Calculated properties

We ran HSE06 with spin-orbit coupling where it matters, averaged at 300 K, over all directions on wurtz-kesterite Cu2ZnSiS4 and found that its mean hole mass in HSE06 is 1.49 mₑ.
When Be2GeSiP4 (No. 82) is calculated with HSE06 with spin-orbit coupling where it matters, averaged at 300 K, over all directions, the mean hole mass in HSE06 is 0.45 mₑ.